DFT results

Crystal, Space group, System, Method, Result
Hg6SSe2Te3, "P3m1, No. 156", +3.6% shear deformation between [0001] and [1-100], r2SCAN, mean NN distance 2.706 Å; minimum first-shell coordination distance d_min of Te 2.797 Å; longest Te–neighbour distance in the first coordination sphere 2.844 Å
Ba2LaCu3O6, "P4/mmm, No. 123", at the lattice parameters of Ba2LaAg3O6, PBEsol, mean NN distance 2.174 Å; first-shell ⟨d⟩ at the Cu site 1.996 Å
wurtzite GaAs, "P63mc, No. 186", +2.25% shear deformation between [11-20] and [1-100], r2SCAN, mean NN distance 2.443 Å; minimum first-shell coordination distance d_min of As 2.443 Å; longest As–neighbour distance in the first coordination sphere 2.463 Å
YSc4AlN6, P4mm, "+2% biaxial strain in the (001) plane, other dimensions held", PBEsol, mean NN distance 2.146 Å; minimum first-shell coordination distance d_min of Sc 2.053 Å; longest Sc–neighbour distance in the first coordination sphere 2.301 Å
TaWSe4, "C2/m, No. 12", +3% biaxial (100) strain at constant perpendicular cell length, PBE+D3(BJ), mean NN distance 2.572 Å; minimum first-shell coordination distance d_min of W 2.565 Å; longest W–neighbour distance in the first coordination sphere 2.572 Å
CsCu2Br3, "Cmcm, No. 63", -3.6% biaxial (001) strain at constant perpendicular cell length, PBE, mean NN distance 2.647 Å; minimum first-shell coordination distance d_min of Cs 3.595 Å; longest Cs–neighbour distance in the first coordination sphere 3.764 Å
LaAu2Si2, "I4/mmm, No. 139", at the lattice parameters of LaCu2Si2, PBE, mean NN distance 2.523 Å; ⟨d⟩ from the Au site to its 4 NNs 2.489 Å
Li2NaBi, Fm-3m, on the lattice of Li2AgBi, LDA, mean NN distance 2.815 Å; ⟨d⟩ from the Na site to its 8 NNs 2.815 Å